| Crystal | Symmetry | Theory | Result | measured |
|---|---|---|---|---|
| CrTeI | I41md | hybrid DFT (HSE06) | calculated band gap 0.95 eV | - |
| TlCrO3 | R3c | r2SCAN+U+rVV10 | volume per atom 11.1 Å^3/atom | - |
| RbBa4Bi3O | I4/mcm | r2SCAN+rVV10 | theoretical density 6.16 g/cm^3; energy relative to competing phases -23 meV per atom; E_coh 3.72 eV per atom | - |
| fcc NiH | - | DFT (PBEsol) | PBEsol (∂P/∂T)_V at 300 K 10.91 MPa/K | - |
| Tm3ScNi8Sn4 | Pmm2 | DFT (r2SCAN) | ΔHf -0.54 eV per atom | - |
| CaLa2SbPo2 | P-3m1 | DFT (r2SCAN) | ρph(300 K) along the best-conducting direction (r2SCAN) 28.89 micro-ohm cm; r2SCAN electrical resistivity anisotropy ratio (max/min) 4.69; electrical resistivity due to phonon scattering at 77 K, calculated with Ziman's formula and the r2SCAN functional 7.84 micro-ohm cm; temperature coefficient of the phonon-limited resistivity at 300 K in r2SCAN 0.35 % per K; τ_Drude (300 K, r2SCAN) 17.9 fs; ħω_p (r²SCAN) 2.64 eV | - |
| LaAu2 | P6/mmm | DFT (r2SCAN) | volume per atom 24.3 Å^3/atom | - |
| CaLaO(BO3) | R32 | DFT (r2SCAN) | volume per atom 13.4 Å^3/atom | - |
| Pt2AgB | P-6m2 | DFT (r2SCAN) | net magnetization 0.00 μ_B/atom | - |
| Sr2Pt | R-3m | r2SCAN+rVV10 | net magnetization 0.00 μ_B/atom | - |
| Rb2PdF6 | Fm-3m | DFT (r2SCAN) | theoretical density 4.17 g/cm^3; energy relative to competing phases -67 meV per atom; E_coh 3.55 eV per atom | - |
| TlBaI3 | Cmcm | DD-r2SCANH with spin-orbit coupling | calculated band gap 4.58 eV | - |
| Li2SnTeO6 | R3 | hybrid DFT (HSE06) | net magnetization 0.00 μ_B/atom | - |
| In2(CN2)3 | C2/m | a calculation of effective masses (r2SCAN on HSE06's structure, without spin-orbit coupling) | average hole effective mass 1.67 m₀; electron density-of-states effective mass 4.08 m₀; m*e along the lightest axis 0.37 m₀; heaviest principal electron mass 24.42 m₀; CB to CB+1 separation ΔE at the CBM k-point 1.44 eV; valence-band DOS effective mass 7.09 m₀ | - |
| Mg2WRe2O12 | Pbcn | DFT (r2SCAN) | clamped-ion dielectric permittivity ε(∞) 2.59; minimum optical phonon frequency at q = 0 34 cm-1; top of the phonon spectrum at Γ with the LO–TO correction applied 1042 cm-1 | - |
| Ca(ClO2)2 | C2/m | r2SCAN, of the electrons alone | double refraction 0.350; refractive index 1.806 | - |
| CsRbCl2 | Fm-3m | r2SCAN+rVV10 | theoretical density 3.76 g/cm^3; energy relative to competing phases 13 meV per atom; E_coh 3.36 eV per atom | - |
| NaLuSe2 | R-3m | strained cells' levels (r2SCAN, without spin-orbit coupling) | deformation potential constant E1 for electrons 3.1 eV | - |
| 4H-PbI2 | P63mc | r2SCAN+rVV10 | theoretical density 6.01 g/cm^3; energy relative to competing phases -732 meV per atom; E_coh 2.74 eV per atom | PbI2 (P-3m1): cohesive energy = 1.97 eV per atom; PbI2 (hexagonal, P-3m1): density = 6160 kg/m³ (298 K) |
| YBi3O6 | Pmn21 | DFT (r2SCAN) | ΔHf -1.87 eV per atom | - |
| durangite (NaAl(AsO4)F) | - | hybrid DFT (HSE06) | calculated band gap 6.01 eV | - |
| LaLuS3 | Pnma | Boltzmann equation in r2SCAN | Tr(κL)/3 at 300 K from DFT (r2SCAN) and the Boltzmann transport equation 1.91 W/mK | - |
| Na2PtH6 | Fm-3m | DFT (r2SCAN) | average electron effective mass 0.43 m₀ | - |
| RbSrAs | F-43m | hybrid DFT (HSE06) | calculated band gap 1.38 eV | - |
| Li2Ca3C4 | I4/mmm | anisotropic Eliashberg theory in r2SCAN | Tc within anisotropic Migdal-Eliashberg theory at the r2SCAN level 3.7 K | - |
| LuCoP | P-6m2 | DFT (PBE) | net magnetization 0.00 μ_B/atom | - |
| GaSi2N2 | P-3m1 | r2SCAN+rVV10 | volume per atom 13.8 Å^3/atom | - |
| YBiSe | P4/nmm | rev-vdW-DF2 | ΔHf -1.25 eV per atom | - |
| BaNb2WSe6 | P-62m | r2SCAN+rVV10 | calculated band gap 1.23 eV | - |
| CuAu-I Ga0.5Al0.5As | - | r2SCAN, of the electrons alone, at long wavelengths | double refraction 0.003; refractive index 3.109 | - |
| Sr2PbMoO6 | C2/m | DFT (r2SCAN) | volume per atom 15.0 Å^3/atom | - |
| Li9Zn2P2F7 | Cmcm | DFT (r2SCAN) | net magnetization 0.00 μ_B/atom | - |